Calculated properties

Formula  Symmetry  System  Method  Remark  Result
RbSb2  C2/m  -  HSE06 with spin–orbit coupling  -  intrinsic conductivity normalised by the scattering time τ along the axis of highest σ at 600 K 0.0021 ×10¹⁸ per Ω m s; intrinsic conductivity normalised by the scattering time τ along the axis of highest σ at 900 K 0.061 ×10¹⁸ per Ω m s; σ/τ (no doping, second principal direction, T = 600 K) 0.0017 ×10¹⁸ per Ω m s; σ/τ (no doping, second principal direction, T = 900 K) 0.047 ×10¹⁸ per Ω m s; σ/τ (no doping, third principal direction, T = 600 K) 0.00084 ×10¹⁸ per Ω m s; σ/τ (no doping, third principal direction, T = 900 K) 0.024 ×10¹⁸ per Ω m s
tetragonal Co$_{5}$Al$_{4}$Si  P4/mmm, No. 123  -  r2SCAN  -  F$_{vib}$(50 K) 52 meV/atom; F$_{vib}$(100 K) 51 meV/atom; F$_{vib}$(200 K) 42 meV/atom; F$_{vib}$(298 K) 25 meV/atom; F$_{vib}$(600 K) -68 meV/atom; F$_{vib}$(1000 K) -249 meV/atom
α-CuInSe$_{2}$  -  free holes  r2SCAN with spin–orbit coupling  The undoped crystal's own electrons and holes change the coefficient by 10 μV/K or more up to 10¹⁹ per cm³ at 300 K, up to 10²⁰ at 600 K and up to 10²⁰ at 900 K, and the second set's often at heavier doping and lower temperature too. Those values, of which some even have their sign reversed, hang on the gap, and on giving electrons and holes the same relaxation time. r2SCAN can close a real gap  (PF/τ)_max (300 K, abs(S) ≥ 100 μV/K) 14 ×10¹⁰ W/(m K² s)
monoclinic SrSn$_{3}$Se$_{4}$  Pm, No. 6  -  r2SCAN+rVV10  -  gravimetric heat capacity at constant volume (298 K) 0.256 kJ/(kg K)